First-principles data

monoclinic ordered Rb0.4Na0.6Br [C2/m] by r2SCAN+D3(BJ)-ATM => volume 31.9 Å³ per atom
cubic TaNiGa [F-43m], neutral vacant nickel site, 24-site supercell, all Δμ = 0 relative to the elemental phases by PET-OMat-S+D3(BJ) (machine-learned potential) => formation energy 2.67 eV
rhombohedral ordered In0.25Al0.75P0.25As0.75 [R3m] by DFT-HSE06 => lattice constant a 4.058 Å, lattice constant c 39.71 Å, density 3.971 g/cm³, mean distance to the nearest neighbour 2.444 Å, shortest distance between two atoms 2.358 Å
hexagonal KPbP(11-20) slab [P63mc], 6.2 Å thick by DFT-PBEsol => ionization energy 3.63 eV
MoPt2SiGe2 [Pmc21] by DFT-HSE06 => calculated band gap 0.00 eV
rhombohedral BSe [R3m], two-dimensional crystal, 1L nanosheet by rVV10 => ionization energy 5.75 eV
orthorhombic MgSiN2 [Pna21], rhenium substituting for magnesium, 25% Re substitution by DFT-HSE06 => lattice constant a 5.213 Å, lattice constant b 6.641 Å, lattice constant c 4.921 Å, mean distance from the doped site to its 4 nearest neighbours 2.196 Å, change in volume per atom 0.735 %
monoclinic ZrPt6Zn5 [C2/m], neutral vacant zinc site (site 2 of 3), 36-atom supercell by DFT-r2SCAN => density of states within about 0.4 eV of the Fermi level 0.249 states/eV per atom
Pd5Sn, (110) surface slab, ~9 Å thick ({111} of the parent cubic lattice), outermost Pd replaced by Cu by DFT-PBEsol => density of states within about 0.2 eV of the Fermi level 0.413 states/eV per atom
ScTaAu8 [P4/m] by DFT-HSE06 => volume 17.4 Å³ per atom
trigonal IrAl6Si2 [P31m], neutral antisite iridium on the aluminum sublattice (4-fold site), 27-atom supercell by DFT-PBEsol => density of states within about 0.4 eV of the Fermi level 0.305 states/eV per atom
KCrS2 [P-3m1], (11-20) surface, 3.6 Å film by HSE06+SOC => largest spin moment on one atom 3.115 μB, largest orbital moment on one atom, in size 0.044 μB
Ti2Ru3Ni2Al3 [P4mm] by r2SCAN+rVV10 (remark: doubtful: it includes the strain energy of another functional's geometry) => formation energy -0.73 eV per atom
tetragonal LaCoAs2 [P4/nmm] by HSEsol => calculated band gap 0.00 eV
alpha-V2O5 by TPSSh => calculated widest gap near the Fermi level 2.835 eV, calculated gap between filled and empty levels 2.835 eV; vs experimental value: optical gap = 2.2 eV (orthorhombic, single crystal, optical absorption edge)
CdHg2S3 [Cc] by DFT-HSE06 => calculated band gap 0.92 eV
cubic ScPt2In(110) slab [Fm-3m], 9.2 Å thick by DFT-HSE06 (remark: doubtful: it includes the strain energy of another functional's geometry) => surface energy 1.14 J/m²
CaAg2In, (10-10) film, about 8 Å thick (on the ordered crystal's own axes) by DFT-PBEsol => lattice constant a 4.746 Å, lattice constant b 9.011 Å, mean distance to the nearest neighbour 2.865 Å, height between the outermost atoms 6.556 Å
rhombohedral MgTiN2(10-10) slab [R-3m], 5.2 Å thick by DFT (LDA) => work function 3.88 eV
monoclinic ScPb2 [P21/m] by DFT-r2SCAN => bulk modulus 58 GPa
rhombohedral Mg3Zr2 [R-3m], titanium substituting for zirconium, 1 out of 14 by DFT-HSE06 => substitution energy 0.19 eV
cubic In3BN4 [P-43m], neutral vacant indium site, 64-atom supercell by r2SCAN-L => calculated gap between filled and empty levels 0.000 eV
Pt2Sn5, (10-11) surface slab, approx. thickness 8 Å, Ga instead of the outermost Sn by DFT-r2SCAN => density of states within about 0.2 eV of the Fermi level 0.490 states/eV per atom
CoCu4 [R-3m] by DFT-r2SCAN => magnetic moment 0.36 μB per atom